At the r²SCAN on r²SCAN+rVV10 geometries level, one CO2 molecule in SiO$_{2}$ in non-crystalline form (remark: not checked against measurements; a learned potential made the glass) shows a binding energy at the deepest site in the host (free gas as zero, negative if bound, median across 5 cells) of -0.17 eV.
According to optB88-vdW//r²SCAN+rVV10, an inhibitor layer of HCOOH (bound by HCOOH + OH* → CHO2* + H2O) on amorphous Al2O3 with 7.2 OH per nm² (1.11 nm² cell) (remark: r2SCAN+rVV10 missed its lab check on layers' densities and losses; one patch of a glass that a learned potential made; sensitive to the site; the slab has a lower form) has a θ$_{sat}$, until sites run out or further molecules gain over 0.8 eV less than the first of 4.5 molecules per nm².
At the r²SCAN-D4//ωB97X-D3(BJ) level, the gas-phase dissociative ionization e⁻ + TeOCl2 → TeCl2 + O⁺ + 2 e⁻ (remark: not checked against measurements) shows a reaction threshold energy from thermochemistry at 0 K of 17.65 eV.
At the PBEsol level, the band of the O-H stretch of OH bonded to Hf (one mode per cell) at the reacting site before the step O-H* + SiMe3(NMe2) → O-SiMe3* + HNMe2 on hydroxylated monoclinic HfO2(-111), with 2.3 terminal OH and 2.3 bridging OH per nm² (1.3 nm² cell) (remark: such values missed their lab check in r2SCAN+rVV10) shows a band position (harmonic approximation) of 3704 cm⁻¹.
At the HSE06 ΔSCF on r²SCAN+rVV10 geometries level, a C atom (in C9H24HfN3; bonded to 2 H, N and C; one of 3 alike) of the adsorbed product of the step Hf(NEtMe)4 → Hf(NEtMe)3* + NEtMe* on bare Ge(100) p(2×2) surface with tilted dimers (surface coverage 0.78 nm⁻²) (remark: its lab check passed, but had no case like this; the product may have lower forms) shows a C 1s binding energy (referenced to the vacuum level of the adsorbate-free surface, calibrated to one measured line) of 290.79 eV.
At the HSE06 level, an added F atom (bonded to 2 Al at 1.83 to 1.98 Å with an angle of 134°; 0.1 Å into the amorphous Al2O3 from the interface) at an O vacancy with added 2 F (charge 0; 0.5 Å into the amorphous Al2O3 from the interface) in a stack of Al$_{2}$O$_{3}$ on InGaZnO$_{4}$ (both amorphous) (remark: one small model of the interface; includes a wider rearrangement of the stack; atoms move off their sites) shows a q$_{IAO}$(F) in the ground state of -0.52 e.
At the r²SCAN+rVV10 level, yttrium replacing molybdenum in 2H-molybdenum disulphide in P6$_{3}$/mmc shows a Bader charge of the Y atom in charge state 0 of 1.75 e, a Bader charge of the Y atom in charge state -2 of 1.71 e and a Bader charge of the Y atom in charge state -3 of 1.69 e.
According to PBEsol, wz-AlN:Zn,Hf with 8.33% Zn and 8.33% Hf as percentages of all cation sites ((0001) layer biaxially strained by +2%, one Al$_{40}$Zn$_{4}$Hf$_{4}$N$_{48}$ quasirandom cell, no configurational averaging) (remark: not checked against measurements) has a static dielectric constant in the c-plane, strain-clamped of 9.46 and an ε$_{33}$^S (static) of 12.94.
At the r²SCAN+rVV10 level, C$_{2}$H$_{6}$ on the bare tungsten (110) surface (not dissociated, surface concentration 0.88E14 cm-2) shows a distortion energy of the surface on adsorption of 0.01 eV, a ΔE$_{def}$ of the adsorbate of 0.02 eV, a ΔE$_{int}$ of the deformed adsorbate and slab of -0.35 eV and a nonlocal correlation contribution to the adsorption energy (dispersion) of -0.24 eV.
At the PBEsol level, the band of the rock of NH2 bonded to two Si (one mode per cell) at the reacting site before the step N-MoCl4* + NH3 → N-MoCl3(NH2)* + HCl (earlier: MoCl5 binds at N-H and loses Cl as HCl; one surface proton had also moved) on (0001) surface of β-Si$_{3}$N$_{4}$ bearing 6.0 NH$_{2}$ and 6.0 NH per square nanometer (in-plane cell area of 1.5 nm²) (remark: not checked against measurements; less sure, as it couples to atoms that were held) shows an I$_{IR}$ per cell (E ⊥ surface) of 3.3 km/mol.
At the HSE06 on r²SCAN geometries level, an O atom (bonded to 4 In; 3.38 Å from the defect) at an O vacancy holding one H (charge -1; as H on metal; the missing O was bonded to 1 Ga and 2 Zn; nearest metals In at 1.6 Å, In at 1.8 Å, Zn at 1.9 Å, Zn at 3.5 Å and In at 3.6 Å) in amorphous In-Ga-Zn oxide (In:Ga:Zn = 5:1:3) (remark: such values missed their lab check; a learned potential made the glass; it may ionize in a larger cell; metals trap two of the electrons, and in HSE06 such forms are almost never as stable as charge +1) shows a ¹⁷O C_Q of 1.37 MHz.
At the r²SCAN (VASP) level, phosphorus substituting for silicon at a (0001) quadruple Shockley-type stacking fault, (4,4) in Zhdanov notation, in hexagonal silicon carbide in P6$_{3}$mc (4H polytype, Zhdanov stacking sequence running towards the silicon face, in the +1 charge state) (remark: not checked against measurements; uncertain by about 0.01 eV from the potential step across the fault) shows an energy change on moving the guest from a bulk cubic site on its lower-energy side of the polar fault to the site nearest the fault plane (negative if bound) of 0.172 eV and an energy change on moving the guest from a bulk cubic site on its lower-energy side of the polar fault to the lowest-energy site near the fault (negative if bound) of 0.099 eV.
At the r²SCAN+rVV10 level, a free-standing (101) film of 8 cation layers cut from polar orthorhombic (Pca21) Hf0.5Zr0.5O2 (polar axis c, Hf and Zr in alternate planes, at +3% biaxial strain, bare) (remark: not checked against measurements; it may have no barrier to the lower form; only metastable) shows a d_7,8 (cation layers numbered from the P+ surface) of 1.611 Å.
At the r²SCAN+rVV10 on rescaled r²SCAN geometries level, an interstitial phosphorus atom in cubic molybdenum in Im-3m (lowest-energy site, P coordinated by 6 Mo, P from PH$_{3}$ with H$_{2}$ released) (remark: not checked against measurements) shows a solution energy E$_{sol}$ excluding zero-point energy of 3.83 eV and an E$_{sol}$ incl. r2SCAN ZPE of 3.68 eV.
At the rev-vdW-DF2 level, the band of the bend of CH bonded to two C (mixed with the bend of CH bonded to two C and Cu; bend of NH bonded to C and two Cu; the 2nd highest in wavenumber of 8 such; one mode per cell) at the reacting site after the step aniline → NHPh* + H* (aniline dissociates at a bond to H) on clean Cu(111) (in-plane cell area of 0.9 nm²) (remark: such values missed their lab check in r2SCAN+rVV10; the product may have lower forms) shows a band position (harmonic approximation) of 1292 cm⁻¹.
According to r²SCAN on HSE06 geometries, a substitutional technetium atom in diamond cubic silicon (charge 0, spin 1/2, about D2d symmetry, nucleus: Si with 4 Si at 2.36 Å, 7.69 Å from the atom with the most spin, mean of 4 alike) (remark: the isotropic part lacks core polarization) has a Fermi-contact hyperfine coupling a for silicon-29 of -1.74 MHz and a ²⁹Si anisotropic hyperfine parameter b (with A∥ = a + 2b) of -0.34 MHz.